DFT results

crystal & case & theory & force pulling the TiF fragment back toward the surface at 10.35 fs [eV/Å] & force pulling the TiF fragment back toward the surface at 22.29 fs [eV/Å] & force pulling the TiF fragment back toward the surface at 35.94 fs [eV/Å] & force pulling the TiF fragment back toward the surface at 55.16 fs [eV/Å] & force pulling the TiF fragment back toward the surface at 77.61 fs [eV/Å] & force pulling the TiF fragment back toward the surface at 111.3 fs [eV/Å] \\
\hline
initially clean TiN(100) surface with F added to a coverage of 2.8 × 10¹⁴ cm⁻² & recoil ejection of TiF from the surface, single trajectory, recoil energy 8.526 eV, whole TiF group kicked along the outward surface normal, 5 Ti–N bonds to the surface, group's Ti atom 1.82 Å below the topmost atom, 0.71 nm² cell, 0 K & r2SCAN molecular dynamics & 2.69 & 4.43 & 4.06 & 2.23 & 1.06 & 0.78 \\